HSE06+D3 predicts that C<sub>13</sub>H<sub>9</sub>BrN<sub>2</sub>O<sub>2</sub>Te (P2<sub>1</sub>/c) has a cell volume per atom of 11.5 A^3/atom.